Within r²SCAN, an O vacancy with added N near the interface of amorphous HfO2 on amorphous SiO2 (5.5 Å into the amorphous HfO2 from interface 1) (remark: one site in one model; a lower structure may be missing; includes a wider rearrangement of the stack; not checked against measurements) is found to have a binding energy (positive if bound) relative to a free N atom (charge +2 before and after) of 2.03 eV.
The reaction In-O-H* + Ti(OMe)4 → In-O-Ti(OMe)3* + MeOH (next cycle's ligand exchange; following O-H* + InMe3 → O-InMe2* + CH4 and then O-InMe2* + H2O → O-InMe(OH)* + CH4 and then O-InMe(OH)* + H2O → O-In(OH)2* + CH4; the grafted In is bonded to one O and one OH of the surface) on α-cristobalite SiO2(101) surface with 4.9 single silanol groups/nm² (1.63 nm² cell) was studied in transition-state theory on RPBE//r²SCAN+rVV10 (remark: r2SCAN+rVV10 missed its lab check on barriers; the starting surface has a lower form), where its log10 of the rate constant of crossing the barrier in s⁻¹ (from the adsorbed state, 100 °C) equals 3.4, its log10 of the rate constant of crossing the barrier in s⁻¹ (from the adsorbed state, 200 °C) equals 5.5, its log10 of the rate constant of crossing the barrier in s⁻¹ (from the adsorbed state, 300 °C) equals 6.8 and its log10 of the rate constant of crossing the barrier in s⁻¹ (from the adsorbed state, 400 °C) equals 7.8.
Within r²SCAN+rVV10, HfO2 in the monoclinic P21/c phase, anion-doped with S on 6.25% of anion sites (stress-free, Hf32O60S4 cell) (remark: not checked against measurements) is found to have a shortest edge of the pseudocubic cell of 5.147 Å, a middle edge of the pseudocubic cell of 5.196 Å and a longest edge of the pseudocubic cell of 5.274 Å.
Within r²SCAN+rVV10, atomic N adsorbed on Si(111), with one OH on each top Si atom (coverage 0.87 per nm²) (remark: a self-trapped state could be lower; the gap nearly closes, so it's sensitive to the cell and method; an idealized termination; a bond of the surface opens) is found to have a shortest bond from adsorbate N to surface Si of 1.75 Å.
zinc blende Al0.67Sc0.33N co-doped with 2.08% Ca and 2.08% Si on the cation sites (stress-free, one quasi-random Al30Sc16SiCaN48 cell) was studied in r²SCAN+rVV10 (remark: not checked against measurements), where its lattice constant a equals 4.543 Å.
Within LAK on r²SCAN geometries, AlSb (F-43m) with Mg replacing 3.12% of the Al atoms (5.4×10²⁰ cm⁻³) (periodic array of neutral dopants, at the undoped r2SCAN+rVV10 lattice, no spin-orbit coupling) (remark: the same calculation in HSE06 missed its lab check) is found to have a calculated change in the band gap on doping (between the host-like band edges) of -0.027 eV.
Within r²SCAN ΔSCF on r²SCAN+rVV10 geometries, an Al atom (bonded to 3 C, and to O of the surface) of intact adsorbed AlMe3 on AlN(10-10) with coadsorbed OH and H, one on each first-layer Al and N atom, respectively (coverage 1.08 per nm²) (remark: its lab check passed, but had no case like this; the surface is metastable, as it has a lower form; its calibration, in a metal, may not carry over) is found to have a core-level Al 2p3/2 binding energy (from the vacuum level of the adsorbate-free surface, calibrated to one measured line) of 76.91 eV.
Be on Ga's site next to interstitial H in beta-Ga2O3 in C2/m (charge 0, on the Ga site with 4 O at 1.84 to 1.87 Å, atom: O with 1 Be at 1.69 Å and 3 Ga at 2.04 to 2.08 Å, 1.7 Å from the defect) was studied in r²SCAN ΔSCF (remark: such values missed their lab check), where its core-level O 1s binding-energy shift (relative to the same site in the perfect crystal) equals -0.50 eV, its core-level O 1s binding-energy shift (relative to the mean over O's sites in the perfect crystal) equals -0.40 eV, its initial-state part of the O 1s shift (relative to the same site in the perfect crystal) equals -0.57 eV and its final-state (screening) part of the O 1s shift (relative to the same site in the perfect crystal) equals 0.07 eV.
Within HSE, the point defect Cr_Ti in rutile titania (net spin 0 μB at charge +2 and 1 μB at charge +1) (remark: depends on the cell's size) is found to have a mass-weighted displacement ΔQ between the charge states (+2/+1) of 3.47 amu^½ Å and a largest displacement of an atom between the charge states (+2/+1) of 0.19 Å.
Within GGA-PBEsol, Mn_4 cluster on the clean InP(110) surface (lowest form found, unreacted with the surface) (remark: the same calculation in r2SCAN+rVV10 missed its lab check; an atom lies within the surface; includes a change of depth between the clusters; rests on an intact structure that is metastable against reacting with the surface; its magnetic state differs between methods) is found to have an energy to split into adsorbed clusters of 2 and 2 atoms of 1.92 eV.
Within HSE, C on O's site next to Si on Al's site in alpha-Al2O3 in R-3c (charge +1, spin 1, about C1 symmetry, nucleus: Si with 5 O at 1.78 to 1.92 Å and 1 C at 1.83 Å, part of the defect, 1.83 Å from the atom with the most spin) is found to have a net spin on the atom (in its Voronoi cell) of 0.006 electrons, a net s spin on the atom (in its PAW sphere) of -0.008 electrons, a net p spin on the atom (in its PAW sphere) of -0.010 electrons and a net d spin on the atom (in its PAW sphere) of 0.007 electrons.
BH3* → BH2* + H* on acac-precovered Mo(110) (2.3 acac/nm²) (1.75 nm² cell, acac: acetylacetonate) was studied in rev-vdW-DF2 (remark: the layer has a lower arrangement that the search missed; the barrier may be too high, as the path starts above the reactants' lowest state), where its B-H distance in the transition state (breaking bond) equals 1.78 Å, its magnitude of the transition state's imaginary frequency (rigid slab) equals 573 cm-1, its net Bader charge on the adsorbate in the transition state equals -0.91 e and its zero-point correction to the forward barrier equals -0.09 eV.
Within rev-vdW-DF2, the step acac → CH3C(O)CHC(CH2)O + H with all species adsorbed on iridium (100) (acac: acetylacetonate) (remark: not checked against measurements) is found to have a reaction energy (each species adsorbed separately) of -0.56 eV.
the conversion of [Co(H2O)6]²⁺ to dissolved [Co(C7H4O3)(H2O)4] in water with uptake of one C7H4O3²⁻ and loss of 2 H2O (ligand, in any protonation state: salicylate) was studied in ωB97M-V/C-PCM//B3LYP-D4 with no outer waters (remark: the same calculation in ωB97M-V/SMD missed its lab check), where its log10 of the binding constant at 25 °C equals 25.4.
Within HSE, indium interstitial near the heterointerface of an amorphous Al2O3 film on amorphous InGaZn4O7 (4.6 Å into the amorphous Al2O3 from interface 1, bonded to 5 O at charge +3, bonded to 1 Al + 3 O at charge +1, Fermi level at the VBM of amorphous InGaZn4O7, against tetragonal In) (remark: one site in one model; includes a wider rearrangement of the stack; not converged with the cell's size; a hybrid's energy for a metal is a doubtful reference; not checked against measurements) is found to have a formation energy (charge +3) of -6.47 eV.
Within r²SCAN+rVV10//rev-vdW-DF2, the reaction 7 Al(CH3CH(CH2)CH3)3(g) + RuF5(g) → RuAl2(s) + 5 Al(CH3CH(CH2)CH3)2F(g) + 11 CH3C(CH2)CH3(g) + 11/2 H2(g) (remark: this method missed its lab check, putting depositions too far uphill) is found to have an electronic reaction energy of -4.86 eV, a reaction free energy with each gas at 1 bar (200 °C) of -16.10 eV, a reaction free energy with each gas at 1 bar (300 °C) of -18.12 eV and a reaction free energy with each gas at 1 bar (400 °C) of -20.14 eV.